We ran GFN1-xTB (tight binding) on InGa3Al2P6 (space group Pmm2) and found that its VRH shear modulus G is 36.09 GPa, its E_Hill is 92.70 GPa, its ν_VRH is 0.284 and its empirical-model Hv is 5.450 GPa.
When Mn2Au4Pd3 (space group C2/m) is calculated with TASK (remark: not the ground state), the density of states within about 0.4 eV of the Fermi energy is 0.326 states/eV per atom, the spin polarization near E_F is -12.80 % and the highest spin moment of any atom is 4.385 μ_B.
When a substitutional Co impurity at the Ge site in Hf₅Ge₃ (space group P6₃/mcm, no. 193) (1 in every 12 substituted) is calculated with r2SCAN (remark: doubtful), the energy of substitution is 1.84 eV.
We ran HSE06 on S substituting for N (next to 1 Ta and 5 Zr) in Zr5TaN6 (space group Pm) (1 in 12) and found that its energy of substitution is 2.50 eV.